Computed values

formula	symmetry	case	theory	remark	E_bind (> 0 attractive, < 0 repulsive) [eV]
copper	Fm-3m	interstitial H paired with F substituting for Cu, 108-site supercell, 2.09 Å apart, sharing no host neighbours, H beside 3 Cu	r2SCAN	not checked against measurements	0.114